trigonal TiTa₂S₂Se₄ in P3m1, No. 156 was studied in optB88-vdW, where its calculated electronic band gap equals 0.00 eV. tetragonal TiW in P4/mmm, No. 123 was studied in r²SCAN-L, where its electronic density of states near the Fermi level (within about 0.4 eV) equals 1.538 states/eV per atom. rhombohedral MnRu₂Li in R-3m, No. 166 was studied in DFT (PBEsol), where its magnetic moment per atom equals 0.00 Bohr magnetons per atom. orthorhombic PdPt₅B₂ in Immm, No. 71 (at the lattice parameters of PdNi₅B₂) was studied in r2SCAN meta-GGA, where its electronic density of states near the Fermi level (within about 0.2 eV) equals 0.376 states/eV per atom, its Hill-averaged shear modulus G_H equals 141.8 GPa, its E_Hill equals 402.4 GPa, its Poisson's ratio from the Hill-averaged bulk and shear moduli equals 0.419, its v_L (polycrystal) equals 6.721 km s⁻¹ and its transverse sound velocity v_t of the polycrystalline aggregate equals 2.506 km s⁻¹.